Computed values

At the r²SCAN level, Mn3Fe3PdNi [#12] shows a magnetic moment of 2.5 Bohr magnetons per atom.
According to PET-OMat-S (machine-learned potential), InPS3Se [#1] has a formation energy per atom of -0.4 eV atom⁻¹.
At the MACE-MPA-0 (machine-learned potential) level, NaAlW2O8 [P-3m1] shows an atomic volume of 15 Å^3/atom.
According to r²SCAN, Hf3InN [#221] has a reflectance at 589 nm of 39.38 %, a n(589 nm) of 3.516, a 589 nm extinction coefficient of 1.675, a n(193 nm) of 1.718 and a 193 nm extinction coefficient of 1.845.
According to r²SCAN+rVV10, PdPtSe2O6 [#2] (uniaxially strained by -1% along [001]) has a unit-cell parameter a of 3.949 Å, a unit-cell parameter b of 5.770 Å, a c lattice constant of 6.564 Å, a mass per unit volume of 6.174 g cm⁻³, a mean nearest-neighbor separation of 1.788 Å and a minimum first-shell distance around Pd of 2.016 Å.
According to optB88-vdW, La2Bi2O4I3Br [#107] has an atomic volume of 25 Å^3/atom.
At the PBEsol level, ScTi2MnO6 [R3] shows a magnetic moment of 0.4 Bohr magnetons per atom.
According to r²SCAN, ZrNb2Al4 [#139] has an electronic DOS in a window of about ±0.2 eV centered on the Fermi energy of 0.300 states/eV per atom.